Cu2La2O5 in C2/m, #12, (100) surface plane, d_slab = 12.2 Å; DFT-r2SCAN; γ_surf 0.61 J m⁻²
CuLaS2 in P3m1, #156, (11-20) surface plane, d_slab = 6.1 Å; DFT-r2SCAN; γ_surf 0.57 J m⁻²
ZnBaSe2 in Pnma, #62, (001) surface plane, d_slab = 22.8 Å; DFT-HSE06; γ_surf 0.50 J m⁻²
HgAg2SiSe3Te in Cm, #8, (010) surface plane, d_slab = 12.5 Å; r2SCAN+SOC (remark: doubtful: it includes the strain energy of another functional's geometry); γ_surf 0.27 J m⁻²
LaFe2Si in R-3m, (11-20) surface, 4.0 Å film; DFT-PBEsol; γ_surf 1.80 J m⁻²
CoPt3 in Pmmm, (110) surface, 8.8 Å film; MEAM (force field); γ_surf 1.80 J m⁻²
V2Nb2C3 in C2/m, #12, (001) surface plane, d_slab = 14.9 Å; DFT-HSE06 (remark: doubtful: it includes the strain energy of another functional's geometry); γ_surf 2.41 J m⁻²
Al4Cu5 in I4/mmm, #139, (110) surface plane, d_slab = 11.1 Å; DFT-HSE06 (remark: doubtful: it includes the strain energy of another functional's geometry); γ_surf 1.44 J m⁻²
Al2Ti in P63/mmc, #194, (10-10) surface plane, d_slab = 13.2 Å; BEEF-vdW (remark: doubtful: it includes the strain energy of another functional's geometry); γ_surf 1.63 J m⁻²
PbRb2O3 in Pnma, #62, (100) surface plane, d_slab = 9.1 Å; DFT-r2SCAN; γ_surf 1.05 J m⁻²
NiBi2 in Pa-3, (001) surface, 9.7 Å film; rev-vdW-DF2 (remark: doubtful: it includes the strain energy of another functional's geometry); γ_surf 0.50 J m⁻²
Cu2Ni3Ru2 in R-3m, #166, (11-20) surface plane, d_slab = 6.5 Å; MACE-MPA-0 (machine-learned potential); γ_surf 2.20 J m⁻²
Pd2AsSe in P21/c, #14, (001) surface plane, d_slab = 8.5 Å; DFT-PBEsol; γ_surf 0.94 J m⁻²
HfTiSi in Pnma, (010) surface, 5.5 Å film; DFT-HSE06 (remark: doubtful: it includes the strain energy of another functional's geometry); γ_surf 2.33 J m⁻²
In5YLa4 in P4/mmm, #123, (110) surface plane, d_slab = 8.1 Å; DFT-r2SCAN (remark: doubtful: the cell's symmetry or starting geometry may have kept it from a lower structure); γ_surf 0.89 J m⁻²
Al2AgCo in I-4m2, #119, (100) surface plane, d_slab = 11.0 Å; DFT (LDA) (remark: doubtful: it includes the strain energy of another functional's geometry); γ_surf 1.73 J m⁻²